- PtAs<sub>2</sub> (100) [Pa-3]/NdOBr (001) [P4/nmm] stack: r2SCAN+rVV10 ideal work of separation (W<sub>sep</sub>) 0.446 J/m^2, shortest interatomic distance across the interface 2.89 Å, interface dipole potential 0.225 eV
- Rh (111) [Fm-3m]/Ru (0001) [P6<sub>3</sub>/mmc] stack: r2SCAN+rVV10 ideal work of separation (W<sub>sep</sub>) 5.88 J/m^2, shortest interatomic distance across the interface 2.65 Å, work function difference (Rh minus Ru) 0.0834 eV
- Sn (110) [I4<sub>1</sub>/amd]/Pd<sub>3</sub>Te<sub>2</sub> (110) [Cmcm] stack: r2SCAN+rVV10 ideal work of separation (W<sub>sep</sub>) 1.99 J/m^2, shortest interatomic distance across the interface 2.57 Å, work function difference (Sn minus Pd<sub>3</sub>Te<sub>2</sub>) -0.407 eV
- CaNb<sub>2</sub>O<sub>6</sub> (010) [Pbcn]/ZnS (110) [F-43m] stack: r2SCAN+rVV10 ideal work of separation (W<sub>sep</sub>) 0.675 J/m^2, shortest interatomic distance across the interface 1.98 Å, interface dipole potential -0.162 eV
- Sn (110) [I4<sub>1</sub>/amd]/Y<sub>2</sub>SiO<sub>5</sub> (20-1) [C2/c] stack, lattice match 3: r2SCAN+rVV10 (remark: this method failed a lab check: work of separation) ideal work of separation (W<sub>sep</sub>) 0.683 J/m^2
- P-3m1 CaCd2As2(0001) on P63/mmc MoS2(0001): r2SCAN+rVV10 ideal work of separation (W<sub>sep</sub>) 0.516 J/m^2, shortest interatomic distance across the interface 2.76 Å, interface dipole potential -0.965 eV
- P63/mmc Mg(10-10) on Cmcm CrB(111): r2SCAN+rVV10 ideal work of separation (W<sub>sep</sub>) 2.34 J/m^2, shortest interatomic distance across the interface 2.19 Å, work function difference (Mg minus CrB) -1.49 eV
- Ia-3 Sc2O3(100) on P-1 Ca2V2O7(100): r2SCAN+rVV10 ideal work of separation (W<sub>sep</sub>) 1.44 J/m^2, shortest interatomic distance across the interface 1.82 Å, interface dipole potential -0.622 eV
- Sn (101) [I4<sub>1</sub>/amd]/W (110) [Im-3m] stack, lattice match 2: r2SCAN+rVV10 ideal work of separation (W<sub>sep</sub>) 2.95 J/m^2, shortest interatomic distance across the interface 2.77 Å, work function difference (Sn minus W) -0.662 eV
- InGaO<sub>3</sub> (10-10) [P6<sub>3</sub>/mmc]/Pd<sub>3</sub>P<sub>2</sub>S<sub>8</sub> (0001) [P-3m1] stack, lattice match 2: r2SCAN+rVV10 ideal work of separation (W<sub>sep</sub>) 0.148 J/m^2, shortest interatomic distance across the interface 2.86 Å, interface dipole potential 0.551 eV
- RbH (100) [Fm-3m]/SrTiO<sub>3</sub> (100) [Pm-3m] stack: r2SCAN+rVV10 ideal work of separation (W<sub>sep</sub>) 1.10 J/m^2, shortest interatomic distance across the interface 1.90 Å, interface dipole potential -2.76 eV
- SrZnO<sub>2</sub> (001) [Pnma]/WSe<sub>2</sub> (0001) [P6<sub>3</sub>/mmc] stack: r2SCAN+rVV10 ideal work of separation (W<sub>sep</sub>) 0.531 J/m^2, shortest interatomic distance across the interface 3.00 Å, interface dipole potential -0.132 eV
- MgO (100) [Fm-3m]/AgCoO<sub>2</sub> (0001) [P6<sub>3</sub>/mmc] stack, lattice match 2: r2SCAN+rVV10 ideal work of separation (W<sub>sep</sub>) 0.741 J/m^2, shortest interatomic distance across the interface 2.21 Å, interface dipole potential -2.10 eV
- PbS (100) [Fm-3m]/SrS (100) [Fm-3m] stack, lattice match 2: r2SCAN+rVV10 ideal work of separation (W<sub>sep</sub>) 0.443 J/m^2, shortest interatomic distance across the interface 3.00 Å, interface dipole potential 0.643 eV
- AlInN<sub>2</sub> (100) [Pmc2<sub>1</sub>] [wurtzite (11-20)]/LiF (100) [Fm-3m] stack: r2SCAN+rVV10 ideal work of separation (W<sub>sep</sub>) 0.755 J/m^2, shortest interatomic distance across the interface 1.96 Å, interface dipole potential 2.54 eV
- Rb<sub>2</sub>Se<sub>3</sub> (110) [Cmc2<sub>1</sub>]/Ag<sub>2</sub>BaGeS<sub>4</sub> (100) [I-42m] stack: r2SCAN+rVV10 ideal work of separation (W<sub>sep</sub>) 0.499 J/m^2, shortest interatomic distance across the interface 2.86 Å, interface dipole potential -1.25 eV